Computed values

Crystal  System  Theory  HOMO energy [eV]  Lowest unoccupied molecular orbital (LUMO) energy (state may be diffuse) [eV]  ΔE_solv (continuum model) [kJ/mol]  Electric dipole moment [D]
CH2O2 in water  singlet, protonated at carboxyl O; ligand, in any protonation state: formate  ωB97M-V/SMD//B3LYP-D4 with no outer waters  -11.050  1.097  -24.7  2.46